Computed values

* bixbyite In2O3, Mo_In-Si_In complex, charge +2, spin 1, on the In site with 6 O at a mean 2.19 Å and the In site with 6 O at a mean 2.19 Å, about C1 symmetry, nucleus: In with 6 O at 2.12 to 2.33 Å, 3.4 Å from the atom with the most spin: HSE06 quadrupole coupling eQVzz/h of ¹¹⁵In -114 MHz, field-gradient asymmetry η 0.51, net spin on the atom (in its Voronoi cell) 0.004 electrons, net s spin on the atom (in its PAW sphere) 0.004 electrons, net p spin on the atom (in its PAW sphere) 0.001 electrons